At the DFT-PBEsol level, BeZn4Te5 (I-4) (on the lattice of BeCd4Te5) shows a mean distance to the nearest neighbour of 2.671 Å and a mean distance from the Zn site to its 4 nearest neighbours of 2.767 Å.

At the hybrid DFT (HSE06) level, Ta6NiAs2 (P-62m) shows an energy of formation of -0.37 eV/atom.

According to DFT-PBEsol, tetragonal Fe1 Ga5 Os4 (No. 123) (-0.8% equibiaxial strain in (110)) has a net moment of 0.10 μB/atom.

At the MACE-MPA-0 (machine-learned potential) level, WTaRe2Te8 (Imm2) (remark: doubtful: it includes the strain energy of another functional's geometry) shows an energy of formation of 0.00 eV/atom.

According to DFT-PBEsol, triclinic Cr1 F6 Pt1 (No. 2) (FM) has a net moment of 0.25 μB/atom.

According to vdW-DF2, 211 MAX phase V₂AlC (-1.6% equibiaxial strain in (112̄0)) has a volume of 12.2 Å³/atom.

At the DFT (r2SCAN) level, tetragonal Mn5 V4 (No. 139) ([001], [100] shear strain component = +4.5%) shows a theoretical band gap of 0.00 eV.

At the sX-LDA level, orthorhombic Cu4 In4 S1 Se7 (No. 44) ([010] axis strained uniaxially by -3.6%) shows a theoretical smallest direct gap of 0.690 eV.

According to DFT (r2SCAN), orthorhombic Mg2 Pb1 Se2 Te1 (No. 71) has a volume of 25.9 Å³/atom.

At the DFT (r2SCAN) level, orthorhombic Cl1 Cs1 O2 (No. 63) shows a theoretical band gap of 2.84 eV.

At the rev-vdW-DF2 level, S (Pnnm) (+2.4% biaxial strain in the (010) plane) shows a theoretical smallest direct gap of 2.166 eV.

According to DFT-PBEsol, orthorhombic C4 O1 Sn5 (No. 71) has an elastic Debye temperature of 469.5 K.